Computed values

When Ir(cod)Cp adsorbed on Ir(111) precovered with 5.6 NH per nm² (1.61 nm² cell, cod: 1,5-cyclooctadiene) is calculated with RPBE//rev-vdW-DF2 (remark: the same calculation in rev-vdW-DF2 missed its lab check on clean surfaces; the layer has a lower arrangement that the search missed; the search may have missed a lower arrangement of the layer; it binds differently on the clean surface), the shift in adsorption energy vs. the clean surface (positive if weaker) is -0.24 eV.
We ran RPBE//rev-vdW-DF2 on CH3CH(CH3)OH adsorbed on Mo(110) with a precoverage of 10.7 CO nm⁻² (1.12 nm² of surface per periodic cell) (remark: the same calculation in rev-vdW-DF2 missed its lab check on clean surfaces; it binds differently on the clean surface) and found that its shift in adsorption energy vs. the clean surface (positive if weaker) is 0.25 eV.
We ran RPBE//rev-vdW-DF2 on HCO adsorbed on Ru(0001) with a precoverage of 2.9 PF3 nm⁻² (1.02 nm² of surface per periodic cell) (remark: the same calculation in rev-vdW-DF2 missed its lab check on clean surfaces; an adsorbed state may be short-lived) and found that its shift in adsorption energy vs. the clean surface (positive if weaker) is 0.09 eV.
When RhH(PF3)4 adsorbed on Rh(111) with a precoverage of 1.9 PF3 nm⁻² (1.57 nm² of surface per periodic cell) is calculated with rev-vdW-DF2 (remark: this method missed its lab check on clean surfaces; it binds differently on the clean surface), the shift in adsorption energy vs. the clean surface (positive if weaker) is -0.67 eV.